hexagonal La2O3 (P-3m1), O monovacancy paired with a Hf substitutional on La, charge 0, spin 1/2, on the O site with 4 La at a mean 2.39 Å, about Cs symmetry, nucleus: La with 6 O at 2.34 to 2.76 Å, 3.86 Å from the atom with the most spin by HSE06 (remark: hardly checked against measurements for such a metal; this charge is never the stable one; the orbital term is left out, and may be large; the isotropic part lacks core polarization) => isotropic part of the ¹³⁹La hyperfine tensor 100 MHz, ¹³⁹La dipolar hyperfine term A_dip (A∥ = A_iso + 2A_dip) 13.6 MHz
ZrSiO4 (I4_1/amd), La substitutional on Zr paired with a F substitutional on O, charge -1, spin 1/2, about Cs symmetry, nucleus: La with 7 O at 2.31 to 2.48 Å and 1 F at 2.54 Å, part of the defect, 3.78 Å from the atom with the most spin by HSE06 (remark: hardly checked against measurements for such a metal; this charge is never the stable one; the isotropic part lacks core polarization) => isotropic part of the ¹³⁹La hyperfine tensor -0.33 MHz, ¹³⁹La dipolar hyperfine term A_dip (A∥ = A_iso + 2A_dip) 0.25 MHz